1. HfSn$_3$S$_5$Se$_3$ (Pm), two-dimensional crystal, 1-layer: r2SCAN+rVV10+SOC E$_{vac}$ − E$_{VBM}$ 6.32 eV
2. magnesium hafnate (MgHfO$_3$) (R$\bar{3}$), (10$\bar{1}$1) surface, d$_{slab}$ = 13.1 Å: mTASK E$_{vac}$ − E$_{VBM}$ 6.23 eV
3. NaAgIn$_2$Te$_4$(100) surface (I$\bar{4}$2m), d$_{slab}$ = 16.0 Å: HSE06 E$_{vac}$ − E$_{VBM}$ 5.33 eV
4. NaCdSbS$_3$(110) surface (C2/c), d$_{slab}$ = 8.5 Å: HISS E$_{vac}$ − E$_{VBM}$ 5.41 eV
5. SnGeSe$_3$ (P2$_1$/c), two-dimensional crystal, 1-layer: LDA E$_{vac}$ − E$_{VBM}$ 5.50 eV
6. RbCa$_2$Cl$_5$(100) surface (Immm), d$_{slab}$ = 6.3 Å: HSE12 E$_{vac}$ − E$_{VBM}$ 7.43 eV
7. BaAgSb(100) surface (I4$_1$md), d$_{slab}$ = 4.7 Å: r²SCAN E$_{vac}$ − E$_{VBM}$ 2.43 eV
8. CaPdSeO$_6$(11$\bar{2}$0) surface (P312), d$_{slab}$ = 5.0 Å: r²SCAN E$_{vac}$ − E$_{VBM}$ 6.90 eV
9. CdHgTe$_2$ (P2$_1$/c), two-dimensional crystal, 1-layer: r2SCAN+D3(BJ) E$_{vac}$ − E$_{VBM}$ 5.64 eV
10. AcZnAsO(100) surface (P4/nmm), d$_{slab}$ = 8.3 Å: mTASK E$_{vac}$ − E$_{VBM}$ 3.33 eV
11. ZnTiO3 (Cmc21), (110) surface, 11.8 Å film: PBEsol E$_{vac}$ − E$_{VBM}$ 7.09 eV
12. Cu$_2$SnBr$_6$ (R$\bar{3}$), two-dimensional crystal, 1-layer: HSE06+D3 E$_{vac}$ − E$_{VBM}$ 6.75 eV
13. NbS$_2$F$_2$ (P$\bar{1}$), two-dimensional crystal, 2-layer: HISS E$_{vac}$ − E$_{VBM}$ 6.54 eV
14. CdHg$_4$Se$_2$Te$_3$(100) surface (I$\bar{4}$m2), d$_{slab}$ = 9.0 Å: rMS-RPBEl E$_{vac}$ − E$_{VBM}$ 5.01 eV
15. TiPtSe$_4$ (C2/m), two-dimensional crystal, 1-layer: optB88-vdW E$_{vac}$ − E$_{VBM}$ 5.43 eV
16. SrHN(001) surface (Pnma), d$_{slab}$ = 11.1 Å: HSE06 E$_{vac}$ − E$_{VBM}$ 2.84 eV